Within r²SCAN+rVV10, the band of the antisymmetric C-H stretch of CH3 bonded to Pt (2 modes per cell) at the reacting site after the step Pt(MeCp)Me3 → Pt(MeCp)Me2* + Me* on bare Mo(110) (1.1 nm² cell) (remark: such values missed their lab check in r2SCAN+rVV10; other bonds also changed, which the equation doesn't show; the product may have lower forms) is found to have a harmonic band position averaged over modes with intensities as weights of 3098 cm^-1, a Morse-estimated fundamental ν_01 of 2967 cm^-1 and a harmonic wavenumber ν̃ of the deuterated analogue (D instead of H) of 2295 cm^-1.

Within RPBE//rev-vdW-DF2, the reaction Si2H6* → 2 SiH3* on Ru/Si-terminated CsCl-type RuSi(110) precovered with 7.2 Cl per nm² (surface cell area 0.97 nm²) (remark: not checked against measurements; the surface itself rearranges; the layer rearranges into a higher form than its reference, and a lower one may exist) is found to have a reaction energy E_rxn, non-interacting separate adsorbates of 0.05 eV.

Within HISS, a Si dangling bond (backed by three O) with added S near the interface of SiO2 on Si0.75Ge0.25(110) strained to Si (4.3 Å into the amorphous SiO2 from interface 2) (remark: one site in one model; the site was built around H, so may be tight; a lower structure may be missing; not checked against measurements) is found to have a passivation reaction energy (negative if exothermic) exchanging atoms with orthorhombic S8 (Fermi level at mid-gap of Si0.75Ge0.25) of -0.65 eV and a passivation reaction energy (negative if exothermic) from H2S, releasing H2 (Fermi level at mid-gap of Si0.75Ge0.25) of -0.16 eV.

Within HSE06-D3(BJ)//r²SCAN+rVV10, the reaction O-AlMe(OiPr)* + N2H4 → O-Al(OiPr)(NHNH2)* + CH4 (co-reactant's ligand exchange; following O-H* + AlMe2(OiPr) → O-AlMe(OiPr)* + CH4; the grafted Al is bonded to one O and one OH of the surface) on α-cristobalite SiO2(101) with 4.9 single silanols per nm² (1.63 nm² cell) (remark: not checked against measurements; includes a rearrangement of the surface) is found to have a reactant adsorption energy (negative if bound) of -0.97 eV.